Calculated properties

| Formula | Space group | Case | Method | Remark | Surface energy [J/m2] |
|---|---|---|---|---|---|
| tetragonal Zr2InAl(100) | I-4m2 | 8.3 Å thick layer | HSE06 | doubtful: it includes the strain energy of another functional's geometry | 1.74 |
| hexagonal ZrCu3(0001) | P6_3/mmc | 8.4 Å thick layer | HSE06 | doubtful: it includes the strain energy of another functional's geometry | 1.70 |
| orthorhombic ZrTiAs2Te2(100) | Imm2 | 3.6 Å thick layer | SevenNet-l3i5 (machine-learned potential) | - | 0.67 |
| tetragonal Na2LiPSe4(100) | I-4 | 7.1 Å thick layer | PBEsol | - | 0.22 |
| hexagonal Ti3Ni3Ge2Si(10-10) | P-62m | 16.0 Å thick layer | PBEsol | - | 2.51 |
| tetragonal YZrN2(110) | P4/mmm | 9.4 Å thick layer | r2SCAN | - | 1.23 |
| orthorhombic YB2C(010) | Pbam | 10.2 Å thick layer | PBEsol | - | 3.02 |
| tetragonal SrZnSb2(100) | I4/mmm | 4.4 Å thick layer | HISS | doubtful: it includes the strain energy of another functional's geometry | 0.42 |
| YTi2S4I | P4/mmm | (101) surface, 12.4 Å film | LDA | doubtful: it includes the strain energy of another functional's geometry | 0.45 |
| hexagonal RhAl3(0001) | P6_3/mmc | 3.9 Å thick layer | r²SCAN+rVV10 | doubtful: it includes the strain energy of another functional's geometry | 1.89 |
| rhombohedral ScMoO2(11-20) | R-3m | 7.6 Å thick layer | r2SCAN | - | 0.53 |
| orthorhombic YNiO3 perovskite(001) | - | 5.1 Å thick layer | HSE06 | doubtful: it includes the strain energy of another functional's geometry | 1.14 |
| monoclinic Ag2Cu3F8(110) | C2/m | 15.3 Å thick layer | r2SCAN | - | 0.27 |
| cubic AgAl(001) | Fd-3m | 6.0 Å thick layer | r2SCAN | - | 1.06 |
| cubic TiNb3(110) | Fm-3m | 9.2 Å thick layer | r2SCAN | - | 2.10 |
| orthorhombic Co6Ga5Ge(010) | Cmmm | 6.0 Å thick layer | r2SCAN | doubtful | 1.53 |
| Mg2Cd3STe4 | Cm | (010) surface, 4.5 Å film | WC | doubtful: it includes the strain energy of another functional's geometry | 0.34 |
| SrCa2Zn2Si2 | R-3m | (11-20) surface, 8.3 Å film | r2SCAN | - | 0.96 |
| GeO2 | C2/m | (110) surface, 11.3 Å film | r²SCAN+rVV10 | - | 2.13 |
| monoclinic La2PtSi2(010) | C2/m | 4.3 Å thick layer | TM | doubtful: it includes the strain energy of another functional's geometry | 1.42 |
| Cd6SSe5 | P31m | (10-10) surface, 12.8 Å film | PBEsol | - | 0.31 |
| tetragonal Ta5W4Al(101) | P4/mmm | 9.6 Å thick layer | r2SCAN | - | 3.41 |
| Rh2O3(II) | - | (100) face, 7.2 Å thick layer | PBEsol | - | 1.52 |
| tetragonal BaCuGe3(100) | I4mm | 6.8 Å thick layer | r²SCAN+SOC | - | 0.69 |